We ran DFT-PBEsol on Sr2Ba2N2FBr [P2/m] and found that its average volume per atom is 23.3 Å^3/atom. We ran vdW-DF-cx on a substitutional Au impurity at the Sb site (3-fold site) in Sb2AsS2 [C2/m] (1/12 substitution) (remark: doubtful: it includes the strain energy of another functional's geometry) and found that its substitution energy is 1.85 eV. When a substitutional Pb impurity at the Ag site in GaAg2Ba4 [R-3m] (1/8 substitution) is calculated with DFT (LDA), the DOS within ~0.4 eV of EF is 0.755 states/eV per atom. When Co5Cr [Pm] is calculated with SevenNet-0 (machine-learned potential), the average volume per atom is 10.6 Å^3/atom. When Al4Ta7ZrC4 [Cm] is calculated with DFT (r2SCAN), the DOS within ~0.4 eV of EF is 0.301 states/eV per atom and the Ta2AlC–Zr2AlC mixing energy (P63/mmc endmembers as reference) is -5.251 meV/atom. We ran DFT (r2SCAN) on Ti2NiO5 [Cmcm] and found that its lattice parameter a is 3.787 Å, its b lattice parameter is 9.558 Å and its c lattice constant is 9.920 Å. We ran PET-OMAD-S (machine-learned potential) on Ga3RhIr2Mg3 [P-62m] and found that its bulk modulus K is 126 GPa. When Pb4Ir3CoNb4 [P-43m] is calculated with DFT (r2SCAN), the Voigt–Reuss–Hill shear modulus is 60.07 GPa, the isotropic Young's modulus in the Voigt–Reuss–Hill (VRH) scheme is 160.8 GPa, the NbIrPb–NbCoPb mixing energy (F-43m endmembers as reference) is 7.937 meV/atom, the isotropic Poisson ratio (VRH) is 0.338, the aggregate compressional wave velocity VP is 4.416 km/s and the polycrystalline transverse sound velocity is 2.182 km/s. When a substitutional Cd impurity at the In site (site 2 of 3) in AlGaIn2Sb4 [P-4m2] (1/8 substitution) is calculated with DFT (r2SCAN) (remark: doubtful), the total spin magnetic moment of the cell is 0.407 μ_B and the highest spin moment of any atom is 0.047 μ_B. When GaAlHg4Cu10 [Cmmm] is calculated with PET-OMAD-S (machine-learned potential), the E_form is 0.00 eV/atom. When the (100) surface of CaFeNiSi2 [I-4m2] (5.8 Å film) is calculated with hybrid DFT (HSE06), the DOS within ~0.2 eV of EF is 0.269 states/eV per atom, the electron spin polarization in an energy window around EF is 34.82 % and the highest spin moment of any atom is 2.838 μ_B. When Ba2AuP [Fm-3m] is calculated with MS1, the harmonic average of the effective mass of holes over crystal directions is 0.255 m₀.